{"formula": "HfCe2K2S6", "sg": "No. 12", "xc": "r²SCAN+rVV10 shifted to the HSE06 gap", "onset of direct absorption at 1 per μm [eV]": 2.90, "calculated onset above band gap [eV]": 0.12, "onset of direct absorption at 10 per μm [eV]": 5.26, "direct absorption at 589 nm [per μm]": 0.00, "efficiency of an ideal solar cell 0.5 μm thick by direct absorption [%]": 5.2}
{"formula": "GaLaSr2O5", "sg": "No. 69", "case": "substitutional Mg impurity at the Ga site (Mg_Ga), in the growth that favours it most", "xc": "r²SCAN with HSE06 band edges", "formation energy with Fermi level at valence band top (charge 0) [eV]": 1.63}
{"formula": "AgBa2Sb", "sg": "No. 225", "case": "interstitial H atom (H_i)", "xc": "DD-RSH-CAM", "remark": "further charges may be stable", "transition level above valence band (+1/-1) [eV]": 0.25, "transition level below conduction band (+1/-1) [eV]": 0.08}
{"formula": "Pt4Rh4Sb", "sg": "No. 139", "xc": "r2SCAN meta-GGA", "field gradient Vzz (Rh) [×10²¹ V/m²]": -0.57, "field gradient's asymmetry (Rh)": 0.56, "field gradient Vzz (Pt) [×10²¹ V/m²]": -3.11, "field gradient's asymmetry (Pt)": 0.23}
{"formula": "IrCs2I2Cl4", "sg": "No. 139", "xc": "r²SCAN+rVV10", "sizes of spin moments (with spin-orbit coupling, Ir) [μB]": 0.22, "net spin moment (with spin-orbit coupling) [μB per formula unit]": 0.58}
{"formula": "Ga2AuCa", "sg": "No. 63", "case": "197Au Mössbauer spectrum", "xc": "r2SCAN meta-GGA", "quadrupole splitting (Au) [mm/s]": -0.91, "field gradient Vzz (Au) [×10²¹ V/m²]": -8.34, "field gradient's asymmetry (Au)": 0.43}
{"formula": "Cd7MgO8", "sg": "No. 156", "case": "holes", "xc": "HSE06+SOC", "highest power factor over relaxation time (300 K) [×10¹⁰ W/(m K² s)]": 12, "highest power factor over relaxation time (600 K) [×10¹⁰ W/(m K² s)]": 29, "highest power factor over relaxation time (900 K) [×10¹⁰ W/(m K² s)]": 41}
{"formula": "YOF(0001)/Pb(001) interface", "xc": "r²SCAN+rVV10", "spacing [Å]": 3.02}
{"formula": "HgRb2Br", "sg": "No. 63", "xc": "r²SCAN+rVV10", "field gradient Vzz (Hg) [×10²¹ V/m²]": 15.3, "field gradient's asymmetry (Hg)": 0.90, "quadrupole coupling size (Hg) [MHz]": 143, "highest NQR line (Hg) [MHz]": 80.5}
{"formula": "MnPt6Sb", "sg": "P4/mmm", "xc": "r2SCAN meta-GGA", "field gradient Vzz (Mn) [×10²¹ V/m²]": 0.16}
{"formula": "sulvanite-type VCu3Se4", "xc": "HSE06+SOC", "undoped conductivity over relaxation time (900 K) [×10¹⁸ per Ω m s]": 0.00050}
{"formula": "AuPt2Hf", "sg": "No. 123", "xc": "r2SCAN meta-GGA", "field gradient Vzz (Hf) [×10²¹ V/m²]": 8.05, "quadrupole coupling size (Hf) [MHz]": 656, "highest NQR line (Hf) [MHz]": 140, "field gradient Vzz (Pt) [×10²¹ V/m²]": -17.1, "field gradient's asymmetry (Pt)": 0.00}
{"formula": "Y5RhIn4", "sg": "P4/mmm", "xc": "r2SCAN meta-GGA", "spin wave stiffness [meV Å²]": 1950, "exchange stiffness [pJ/m]": 0.68}
{"formula": "Ag2GeS3", "sg": "No. 44", "xc": "r2SCAN meta-GGA", "vibrational free energy (200 K) [meV/atom]": 0.0}
{"formula": "Gd2TeS2", "sg": "P-3m1", "xc": "r²SCAN+SOC", "orbital moments (spins along a, Gd) [μB]": 0.018, "orbital moments (spins along [−0.06 −0.12 1], Gd) [μB]": 0.019}
{"formula": "GaPtLa", "sg": "No. 62", "xc": "r2SCAN meta-GGA", "field gradient Vzz (Pt) [×10²¹ V/m²]": 33.0, "field gradient's asymmetry (Pt)": 0.05}
{"formula": "ZnCoSr2N", "sg": "No. 123", "xc": "r2SCAN meta-GGA", "lowest plasmon [eV]": 6.37}
{"formula": "SnPtNi4", "sg": "No. 191", "xc": "r2SCAN meta-GGA", "field gradient Vzz (Pt) [×10²¹ V/m²]": 2.83, "field gradient's asymmetry (Pt)": 0.00}
{"formula": "Tl2TeSe4", "sg": "C2/m", "xc": "r²SCAN+rVV10", "energy above hull [meV/atom]": 13}
{"formula": "monoclinic FeAsO4", "xc": "r²SCAN+SOC", "magnetic anisotropy constant [MJ/m³]": 0.033, "magnetic anisotropy energy [meV per magnetic atom]": 0.015}
{"formula": "PdMgSr", "sg": "No. 62", "case": "neutral Sr vacancy (V_Sr), Sr-rich", "xc": "r2SCAN meta-GGA", "unrelaxed formation energy [eV]": 2.44}
{"formula": "MnMgSc2", "sg": "No. 123", "xc": "r²SCAN+SOC", "magnetic anisotropy constant [MJ/m³]": -0.13, "magnetic anisotropy energy [meV per magnetic atom]": -0.071}
{"formula": "InSrBa2", "sg": "No. 123", "xc": "r2SCAN meta-GGA", "resistivity times mean free path along worst axis [×10⁻¹⁶ Ω m²]": 100}
{"formula": "MgHf2Au2", "sg": "P4/mbm", "xc": "r2SCAN meta-GGA", "field gradient Vzz (Hf) [×10²¹ V/m²]": 17.6, "field gradient's asymmetry (Hf)": 0.43}
{"formula": "Cs2HgGeTe4", "sg": "I-42m", "xc": "r²SCAN+rVV10", "field gradient Vzz (Hg) [×10²¹ V/m²]": -9.57, "field gradient's asymmetry (Hg)": 0.00}
{"formula": "Cu4Au2Zn", "sg": "I4/mmm", "case": "197Au Mössbauer spectrum", "xc": "r2SCAN meta-GGA", "quadrupole splitting (Au) [mm/s]": 1.79, "field gradient Vzz (Au) [×10²¹ V/m²]": 16.4, "field gradient's asymmetry (Au)": 0.41}
{"formula": "Ag2ZrSe2O6F2", "sg": "No. 64", "case": "substitutional vanadium impurity at the Zr site, in equilibrium with the phases into which the crystal would decompose", "xc": "r²SCAN with HSE06 band edges", "formation energy with Fermi level at valence band top (charge +1) [eV]": 0.96, "formation energy with Fermi level at valence band top (charge 0) [eV]": 1.71, "formation energy with Fermi level at valence band top (charge -1) [eV]": 3.29, "formation energy with Fermi level at valence band top (charge -2) [eV]": 7.06, "formation energy with Fermi level at valence band top (charge -3) [eV]": 11.59}
{"formula": "(V0.875Mn0.125)2O5", "sg": "No. 59", "case": "random alloy", "xc": "HSE06 hybrid DFT", "calculated band gap [eV]": 2.8}
{"formula": "SiAs4Te7", "sg": "No. 164", "case": "holes", "xc": "r²SCAN+SOC", "remark": "The undoped crystal's own electrons and holes change the coefficient by 10 μV/K or more up to 10¹⁹ per cm³ at 300 K, up to 10²⁰ at 600 K and up to 10²⁰ at 900 K, and the second set's often at heavier doping and lower temperature too. Those values, of which some even have their sign reversed, hang on the gap, and on giving electrons and holes the same relaxation time. r2SCAN usually makes a gap too narrow. HSE06 gives these bands a gap of 0.17 eV", "Seebeck coefficient at 600 K (doping 1e+18 per cm³) [μV/K]": 7, "Seebeck coefficient at 600 K (doping 1e+19 per cm³) [μV/K]": 29}
{"formula": "NbCe3O4S3", "sg": "No. 55", "xc": "r2SCAN meta-GGA", "mean Bader charge (Ce) [e]": 2.05, "mean Bader charge (Nb) [e]": 2.61, "mean Bader charge (O) [e]": -1.24, "mean Bader charge (S) [e]": -1.27}
{"formula": "In3Pt4PdBa2", "sg": "No. 115", "xc": "r2SCAN meta-GGA", "field gradient Vzz (Pd) [×10²¹ V/m²]": -0.84}
{"formula": "SnAu6Ca2", "sg": "No. 164", "xc": "r2SCAN meta-GGA", "field gradient Vzz (Au) [×10²¹ V/m²]": -9.27, "field gradient's asymmetry (Au)": 0.10}